Calculated properties

## non-crystalline SiO2 carrying 4.1 OH per nm² of surface, Si atom (in C7H20NSi, which has no bond to the surface; bonded to 3 C and N) of reacted SiMe3(NEt2) (turned into C7H20NSi (with H from the slab, with no bond to the surface)), adsorbed at a surface density of 0.69 × 10¹⁴ per cm²
PBEsol ΔSCF on r²SCAN+rVV10 geometries results
remark: not checked against measurements; one small patch, and a learned potential made the glass; the surface is metastable, as it has a lower form; other products may be lower
core-level Si 2p3/2 binding-energy shift (relative to Si bonded to N and 3 C in gaseous SiMe3(NEt2)): 0.99 eV